At the r2SCAN meta-GGA level, Mn8H5 [P-4m2, no. 115] shows a maximum magnetic moment on an individual atom of 3.14 μB, a saturation magnetisation μ_0M_s of 0.01 T and a magnitude of the spin polarization at the Fermi level of 8 %.
According to r2SCAN+U, BaCu3O4 [Pm-3n] has a maximum magnetic moment on an individual atom of 0.56 μB, a saturation magnetisation μ_0M_s of 0.00 T and an energy advantage of parallel spin alignment over the best alternative arrangement of -59 meV per magnetic atom.
At the r2SCAN meta-GGA level, MnSn [P6/mmm, no. 191] shows a maximum magnetic moment on an individual atom of 3.54 μB, a saturation magnetisation μ_0M_s of 0.00 T, a magnitude of the spin polarization at the Fermi level of 0.00 % and an energy advantage of parallel spin alignment over the best alternative arrangement of -45 meV per magnetic atom.
According to r2SCAN meta-GGA, Co8H [P-3m1, no. 164] has a maximum magnetic moment on an individual atom of 1.98 μB, a saturation magnetisation μ_0M_s of 1.87 T, a magnitude of the spin polarization at the Fermi level of 65 % and an energy advantage of parallel spin alignment over the best alternative arrangement of 141 meV per magnetic atom.
At the r2SCAN meta-GGA level, CoAl2O4 [Fd-3m] shows a maximum magnetic moment on an individual atom of 2.43 μB, a saturation magnetisation μ_0M_s of 0.00 T and an energy advantage of parallel spin alignment over the best alternative arrangement of -17 meV per magnetic atom. In the lab, it shows an ordered moment of 1.9 μB (spinel, for Co, collinear, along [001]).
At the r2SCAN meta-GGA level, TiMn2GaC2 [P63/mmc] shows a maximum magnetic moment on an individual atom of 2.28 μB, a saturation magnetisation μ_0M_s of 0.00 T, a magnitude of the spin polarization at the Fermi level of 0.00 % and an energy advantage of parallel spin alignment over the best alternative arrangement of -35 meV per magnetic atom.
According to r2SCAN meta-GGA, Mn6Co5Ge [Cmmm, no. 65] has a maximum magnetic moment on an individual atom of 3.23 μB, a saturation magnetisation μ_0M_s of 2.13 T, a magnitude of the spin polarization at the Fermi level of 12 % and an energy advantage of parallel spin alignment over the best alternative arrangement of 75 meV per magnetic atom.
According to r2SCAN meta-GGA, V4CrOs [P3m1, no. 156] (remark: the magnetic order is undecided) has a maximum magnetic moment on an individual atom of 0.32 μB, a saturation magnetisation μ_0M_s of 0.01 T, a magnitude of the spin polarization at the Fermi level of 6 % and an energy advantage of parallel spin alignment over the best alternative arrangement of 0.0 meV per magnetic atom.